Calculated properties

GeSb2SeTe3 (space group No. 44) / PET-OMat-S (machine-learned potential) / volume: 32.6 Å³ per atom
Sc3InN4 (space group No. 12), -3% biaxial strain in the (001) plane / PET-MAD-S 1.6 (machine-learned potential) / energy relative to the unstrained cell: 28.74 meV/atom / mean in-plane stress, positive in tension: -14.08 GPa
InAlPSb (space group No. 156) / PBE+D3(BJ) (remark: doubtful: the gap is so narrow that the bands may be crossed or inverted) / calculated band gap: 0.09 eV
VNbS4, nanosheet / DFT-PBE / work function: 5.92 eV
Ag2FCl (space group No. 123) / MS2 / calculated band gap: 0.33 eV
Ag2InSn (space group Cmmm) / DFT-PBEsol / mean Fermi velocity: 11.27 10⁵ m/s
TaNbC2 (space group No. 123) / DFT-PBE / density of states within about 0.2 eV of the Fermi level: 0.342 states/eV per atom / mean Fermi velocity: 8.473 10⁵ m/s / shear modulus (Hill average): 199.3 GPa / Young's modulus (Hill average): 493.5 GPa / elastic constant C11: 563.0 GPa / elastic constant C12: 231.4 GPa
Ga3AlO6 (space group R32), R32 order with 50% unlike pairs / GFN1-xTB (tight binding) / energy relative to the R3 order: 6.346 meV/atom
WMoSe2Te2 (space group No. 187) / revPBE / electron effective mass: 0.47 electron masses
MgZnSeTe (space group R3m) / PET-OMat-S (machine-learned potential) / bulk modulus: 43 GPa
In3GaTe2Se2 (space group No. 156), +1% biaxial strain in the (0001) plane / r2SCAN+D3(BJ) / calculated smallest direct gap: 0.209 eV
Sb2AlAs3 (space group No. 119) / DFT (r2SCAN) / density of states within about 0.2 eV of the Fermi level: 0.288 states/eV per atom
4H-Ge (space group No. 194), +3% biaxial strain in the (0001) plane / B3LYP / calculated band gap: 0.00 eV
Al2PAs (space group No. 160), -1.5% uniaxial strain along [1-100], other dimensions held / PBE+D4 / calculated band gap: 1.28 eV
SrMgF4 (space group No. 36), -2% biaxial strain in the (001) plane / PBE+D4 / electron effective mass: 0.54 electron masses
PtCd2Zn (space group P4/mmm) / DFT-PBEsol / volume: 17.1 Å³ per atom